Calculated properties

[HSE06] LiGdSi2N4 [Pca21, No. 29]: calculated lowest direct bandgap = 4.38 eV
[r2SCAN] Gd2Ti2O5S2 [I4/mmm]: calculated band gap = 1.16 eV; vs expt.: optical gap 2.1 eV
[HSE06+D3] Mg4CdTe5 [P63/mmc]: ΔE_f = -0.90 eV per atom
[r2SCAN] LaThCN [P4/nmm, No. 129]: rigidity modulus = 70 GPa, elastic modulus = 178 GPa
[the study of adsorption in BEEF-vdW (on RPBE's structures)] Fe-Pd-Al compound Fe10Pd17Al3 [Cmmm, No. 65], (001) facet: Bayesian error estimate σ for the adsorption energy of oxygen (BEEF-vdW) = 0.39 eV
[r2SCAN] TlCu2TaS4 [Ama2]: magnetic moment per atom = 0.00 Bohr magnetons per atom
[G0W0 with spin-orbit coupling] aluminum tin oxide (Al2SnO4) [Ama2, No. 40]: calculated band gap = 5.89 eV
[r2SCAN+rVV10] bismuth scandium sulfide (BiScS2) [C2/c, No. 15], neutral vacant Bi site, Bi-rich: formation energy E_f = 0.47 eV
[r2SCAN] Ti2TaNbRe2Au2 [Pmma, No. 51]: mean atomic volume = 16.3 Å^3/atom
[r2SCAN0] calcium silver oxide (Ca15AgO16) [C2/m, No. 12]: calculated band gap = 2.63 eV
[r2SCAN+U] manganese scandium aluminum oxide (Mn2Sc3AlO8) [P4332, No. 212], (100) facet: ionization energy = 4.81 eV
[r2SCAN+U+rVV10] Cu3Mn2TaO6 [C2/m]: calculated band gap = 1.69 eV